Simulation summary

r²SCAN predicts that the point defect N(C) (next to 1 Si and 3 Ti) in hexagonal TiSi2C3 (P63mc, #186) (16.7% N) has an a of 3.127 Å, a lattice constant c of 15.71 Å, a ⟨d_NN⟩ (dopant site, 4-fold coordination) of 1.944 Å and a ΔV/V (per-atom volumes) of -1.358 %.